DFT results

The Hf(Ga)–Zn(Ga) pair in β-gallium sesquioxide (charge +1, spin 1/2, on the Ga site with 4 O at a mean 1.84 Å and the Ga site with 6 O at a mean 2.00 Å, about C1 symmetry, nucleus: Ga with 4 O at 1.81 to 1.90 Å, 1.9 Å from the atom with the most spin) was studied in hybrid DFT (HSE06) (remark: the isotropic part lacks core polarization), where its ⁶⁹Ga isotropic hyperfine coupling equals -63.3 MHz and its b(⁶⁹Ga) (axial hf term, A∥ = a + 2b) equals -0.92 MHz.
The Fe(Ga)–O(N) pair in hexagonal gallium mononitride (charge 0, spin 2, about Cs symmetry, nucleus: Ga with 4 N at 1.90 to 1.96 Å, 3.28 Å from the atom with the most spin) was studied in PBEsol on HSE06 geometries (remark: the isotropic part lacks core polarization), where its ⁶⁹Ga isotropic hyperfine coupling equals -7.68 MHz and its b(⁶⁹Ga) (axial hf term, A∥ = a + 2b) equals 0.53 MHz.